{"compound": "MoSnS4", "space_group": "P2/m", "method": "vdW-DF", "remark": "without LO-TO splitting", "highest zone-center phonon frequency [cm-1]": 324}
{"compound": "TiNiGePb", "space_group": "Pmn21", "method": "PET-OMat-S (machine-learned potential)", "remark": "without LO-TO splitting", "highest zone-center phonon frequency [cm-1]": 282}